Within ωB97M-V/C-PCM//B3LYP-D4, Si-Si scission by F⁻(aq) (Si model cluster: Si(OH)3-SiH2F) (3 additional explicit H₂O, etchant at 1 mol L⁻¹, associative reaction path) (remark: this method missed its lab check) is found to have a Gibbs free energy barrier at 25 °C (largest rise from the reactants or any preceding minimum) of 37.5 kJ mol⁻¹ and a log10 of the reaction rate per bond in 1/s from the Eyring equation at 25 °C with 1 M etchant of 6.2.

aqueous-phase scission of the silicon–oxygen bond in Si(OH)2F-OSiH3 (a molecular model for SiO2) by HF (2 additional explicit H₂O, etchant at 1 mol L⁻¹, associative reaction path) was studied in DLPNO-CCSD(T)/CBS//B3LYP-D4 plus ωB97M-V/SMD solvation (remark: this method missed its lab check), where its Gibbs free energy barrier at 25 °C (largest rise from the reactants or any preceding minimum) equals 58.1 kJ mol⁻¹ and its log10 of the reaction rate per bond in 1/s from the Eyring equation at 25 °C with 1 M etchant equals 2.6.